Calculated properties

Sc2AsSb (space group Fd-3m) by rMS-RPBEl (remark: doubtful: it includes the strain energy of another functional's geometry) -> ΔE vs. P4/mmm order -47.88 meV/atom
La2AsN (space group #227) by r2SCAN -> ΔE vs. P4/mmm order -226.3 meV/atom